First-principles data

| compound | space group | system | theory | static k value |
|---|---|---|---|---|
| wurtzite-derived beryllium silicon nitride | - | +1.6% biaxial strain in (001), no Poisson relaxation | r2SCAN | 8.8 |
| rhombohedral ZrBi2SrO6 | R3 | P = 4 GPa | r2SCAN | 35.5 |